crystal, space group, method, remark, result
Ni₄GaAs₃, P6̄m2, DFT (r2SCAN), -, density of states within about 0.2 eV of the Fermi level 0.532 states/eV per atom
ZnCdSn₃O₈, Cm, PET-MAD-S 1.6 (machine-learned potential), -, volume 13.0 Å³ per atom
Na2RuClBr5, I4mm, DFT (PBEsol), without LO-TO splitting, highest zone-center phonon frequency 318 cm⁻¹
Ba₂PI, R3̄m, DFT (PBEsol), -, calculated smallest direct gap 1.117 eV